Calculated properties

clean amorphous HfO2 after replacing O with 2 Br at 0.8 nm⁻², recoil ejection of Br from the surface, kick along the outward normal to the Br atom, which has 2 Br-Hf bonds to the surface and lies 0.40 Å below the highest atom, 1.19 nm² cell at 0 K / r2SCAN+rVV10 on r2SCAN geometries (remark: not checked against measurements; a learned potential made the glass) / rigid dissociation energy for loss of neutral Br (no atoms relaxed) 5.40 eV
Si0.5Ge0.5(100) (2×1), H-capped on every dimer atom, with 0.8 nm⁻² of extra O added, recoil ejection of SiHO from the surface, kick along the outward normal to the group SiHO as a whole with ligands that it shared with its neighbours, which has 1 Si-Si, 1 Si-Ge and 1 O-Si bonds to the surface and whose Si lies 1.38 Å below the highest atom, 1.22 nm² cell at 0 K / RPBE on r2SCAN geometries (remark: not checked against measurements) / unrelaxed binding energy of SiHO (cost of removal as a neutral unit, all atoms fixed) 6.24 eV
pristine Si(100) in the p(2×2) buckled-dimer reconstruction after an uptake of 13.5 Br atoms nm⁻², recoil ejection of SiBr3 from the surface, kick along the outward normal to the group SiBr3 as a whole, which has 1 Si-Si bond to the surface and whose Si lies 2.04 Å below the highest atom, 1.18 nm² cell at 0 K / DFT-r2SCAN (remark: this method missed its lab check on differences between elements' cohesive energies) / unrelaxed binding energy of SiBr3 (cost of removal as a neutral unit, all atoms fixed) 2.46 eV
H-modified TiN(100) (11.2 H nm⁻² added to the bare surface), recoil ejection of TiH from the surface, kick along the outward normal to the group TiH as a whole, which has 4 Ti-N and 1 Ti-H bonds to the surface and whose Ti lies 2.67 Å below the highest atom, 0.71 nm² cell at 0 K / PBEsol on r2SCAN geometries (remark: not checked against measurements) / unrelaxed binding energy of TiH (cost of removal as a neutral unit, all atoms fixed) 9.25 eV